detailed balance with unit sticking on r2SCAN+rVV10//rev-vdW-DF2 run on CH3CHCHN(CH3)CH3 adsorbed on the (010) surface of NiSi with mixed Ni/Si termination (lattice parameters b < a < c) (remark: the same calculation in rev-vdW-DF2 missed its lab check on binding energies) finished: lg(k_des/s⁻¹) at T = 200 °C = -5.0, lg(k_des/s⁻¹) at T = 300 °C = -0.7, lg(k_des/s⁻¹) at T = 400 °C = 2.3
detailed balance with unit sticking on rev-vdW-DF2 run on cyclo-CH2CH2CH2CH2CHCH adsorption structure on RuAl(110) with Al/Ru surface termination (remark: this method missed its lab check on binding energies) finished: lg(k_des/s⁻¹) at T = 200 °C = 3.6, lg(k_des/s⁻¹) at T = 300 °C = 5.9, lg(k_des/s⁻¹) at T = 400 °C = 7.5
detailed balance with unit sticking on RPBE//rev-vdW-DF2 run on AlH2Cp adsorbed on Al-terminated NiAl(100) (remark: the same calculation in rev-vdW-DF2 missed its lab check on binding energies; an adsorbate's ring lies on the surface, and has nearly left its metal) finished: lg(k_des/s⁻¹) at T = 200 °C = -2.2, lg(k_des/s⁻¹) at T = 300 °C = 1.7, lg(k_des/s⁻¹) at T = 400 °C = 4.4
detailed balance with unit sticking on rev-vdW-DF2 run on AlCpI2 adsorbed on Al-terminated Ni2Al3(10-11) (remark: this method missed its lab check on binding energies; an adsorbate's ring lies on the surface, and has nearly left its metal; some starts fell apart, so it may be short-lived) finished: lg(k_des/s⁻¹) at T = 200 °C = -10.8, lg(k_des/s⁻¹) at T = 300 °C = -5.6, lg(k_des/s⁻¹) at T = 400 °C = -2.0
detailed balance with unit sticking on optB88-vdW//rev-vdW-DF2 run on CH3C(CH2)CH3 on Al-terminated ZrAl3(110) with the ZrAl₃-type (D0₂₃) structure (remark: the same calculation in rev-vdW-DF2 missed its lab check on binding energies) finished: lg(k_des/s⁻¹) at T = 200 °C = 7.7, lg(k_des/s⁻¹) at T = 300 °C = 9.4, lg(k_des/s⁻¹) at T = 400 °C = 10.6
detailed balance with unit sticking on rev-vdW-DF2 run on AlH2I adsorbed on Al/Cu-terminated η2-CuAl(001) (axes b < c < a) (remark: this method missed its lab check on binding energies) finished: lg(k_des/s⁻¹) at T = 200 °C = -5.4, lg(k_des/s⁻¹) at T = 300 °C = -1.4, lg(k_des/s⁻¹) at T = 400 °C = 1.3
detailed balance with unit sticking on r2SCAN+rVV10//rev-vdW-DF2 run on MoOI on the Si-terminated (110) surface of Mo5Si3 (remark: the same calculation in rev-vdW-DF2 missed its lab check on binding energies) finished: lg(k_des/s⁻¹) at T = 200 °C = -37.6, lg(k_des/s⁻¹) at T = 300 °C = -27.7, lg(k_des/s⁻¹) at T = 400 °C = -20.8
detailed balance with unit sticking on RPBE//rev-vdW-DF2 run on C2H4 adsorbate on the Si termination of HfSi(210) (axis convention b < c < a) (remark: the same calculation in rev-vdW-DF2 missed its lab check on binding energies) finished: lg(k_des/s⁻¹) at T = 200 °C = 13.2, lg(k_des/s⁻¹) at T = 300 °C = 13.5, lg(k_des/s⁻¹) at T = 400 °C = 13.7
detailed balance with unit sticking on optB88-vdW//rev-vdW-DF2 run on CH3CHNCH3 adsorbed on Co/Si-terminated CoSi2(110) (remark: the same calculation in rev-vdW-DF2 missed its lab check on binding energies) finished: lg(k_des/s⁻¹) at T = 200 °C = 0.2, lg(k_des/s⁻¹) at T = 300 °C = 3.3, lg(k_des/s⁻¹) at T = 400 °C = 5.4
detailed balance with unit sticking on rev-vdW-DF2 run on HCN on the (100) surface of rhodium (remark: this method missed its lab check on binding energies) finished: lg(k_des/s⁻¹) at T = 200 °C = -6.0, lg(k_des/s⁻¹) at T = 300 °C = -2.0, lg(k_des/s⁻¹) at T = 400 °C = 0.8
detailed balance with unit sticking on RPBE//rev-vdW-DF2 run on adsorbed AlHI2 on θ-CuAl2(101) with mixed Al/Cu termination (remark: the same calculation in rev-vdW-DF2 missed its lab check on binding energies) finished: lg(k_des/s⁻¹) at T = 200 °C = 8.2, lg(k_des/s⁻¹) at T = 300 °C = 9.6, lg(k_des/s⁻¹) at T = 400 °C = 10.6
detailed balance with unit sticking on optB88-vdW//rev-vdW-DF2 run on Ru(dmbd)(CO)3 adsorbed on Ru(10-15), dmbd: 2,3-dimethylbutadiene (remark: the same calculation in rev-vdW-DF2 missed its lab check on binding energies) finished: lg(k_des/s⁻¹) at T = 200 °C = -30.2, lg(k_des/s⁻¹) at T = 300 °C = -21.5, lg(k_des/s⁻¹) at T = 400 °C = -15.4